Simulation summary

PtSnS (space group Pca2_1) by r2SCAN → density 9.82 g/cm³, energy above competing phases -106 meV/atom, cohesive energy 4.63 eV/atom; vs experimental value: PtSnS (orthorhombic): density = 10.06 g/cm³ (X-ray density)
BaPdAl2 (space group Cmcm) by r2SCAN → density 5.01 g/cm³, energy above competing phases -23 meV/atom, cohesive energy 3.97 eV/atom, states at Fermi level 0.50 per eV per atom
Li2CaSnS4 (space group I-42m) by PBEsol → density 3.04 g/cm³
Nb4Hg (space group I4/mmm) by optB86b-vdW → density 10.40 g/cm³, states at Fermi level 1.17 per eV per atom
Ca2MgP2 (space group Pnma) by r2SCAN+rVV10 → density 2.36 g/cm³, energy above competing phases 11 meV/atom, cohesive energy 3.91 eV/atom
Ca3La2YO3(BO3)3 (space group P1) by r2SCAN → density 4.32 g/cm³, energy above competing phases 43 meV/atom, cohesive energy 6.68 eV/atom
Ta2O4ICl (space group Amm2) by r2SCAN → density 6.77 g/cm³, energy above competing phases 10 meV/atom, cohesive energy 6.22 eV/atom
Th2AsO5F (space group P-1) by r2SCAN+rVV10 → density 7.52 g/cm³, energy above competing phases 41 meV/atom, cohesive energy 6.86 eV/atom
KPd2As2 (space group C2/m) by r2SCAN+rVV10 → density 5.82 g/cm³, energy above competing phases 1 meV/atom, cohesive energy 3.69 eV/atom, states at Fermi level 0.28 per eV per atom
Na2MgGeO4 (space group Pmn2_1) by r2SCAN → density 3.24 g/cm³, energy above competing phases 35 meV/atom, cohesive energy 4.56 eV/atom
YGe2 (space group Cmmm) by r2SCAN → density 6.07 g/cm³, energy above competing phases 75 meV/atom, cohesive energy 4.57 eV/atom, states at Fermi level 0.28 per eV per atom
SrBi2Te4 (space group R-3m) by r2SCAN+rVV10 → density 6.74 g/cm³, energy above competing phases 38 meV/atom, cohesive energy 3.17 eV/atom
cubic perovskite barium metasilicate by r2SCAN+rVV10 → density 6.56 g/cm³, energy above competing phases 456 meV/atom, cohesive energy 5.94 eV/atom; vs experimental value: BaSiO3 (P212121): density = 4.4 g/cm³
LiSi8 (space group I-42m) by r2SCAN → density 2.33 g/cm³, cohesive energy 4.26 eV/atom, states at Fermi level 0.271 per eV per atom
Sr3Ga2TiO8 (space group Pm) by r2SCAN → density 5.36 g/cm³, energy above competing phases 25 meV/atom, cohesive energy 5.63 eV/atom
KPtAg (space group Imma) by r2SCAN → density 8.96 g/cm³, energy above competing phases 5 meV/atom, cohesive energy 3.30 eV/atom, states at Fermi level 0.20 per eV per atom